Within r2SCAN+rVV10 and r2SCAN, rhombohedral GaGeTe [R3̄m] is found to have a strongest infrared line of 180 cm-1, a strongest infrared line's intensity of 209 km/mol, a total infrared intensity of 232 km/mol and a highest polar longitudinal frequency of 276 cm-1.